{"compound": "ordered Hf0.5Zr0.5", "space_group": "Pnma", "method": "PBEsol, quasi-harmonic to first order", "αL (directional mean, 300 K, PBEsol) [ppm/K]": 6.5, "average linear thermal expansion coefficient from 300 to 1000 K calculated with PBEsol [ppm/K]": 6.8, "Grüneisen γ (PBEsol, 300 K)": 1.11}
{"compound": "Al2Pt3Ir2P", "space_group": "P-42m", "method": "DFT (PBE)", "charge-current spin polarization Pj (majority spin positive) [%]": 0.0}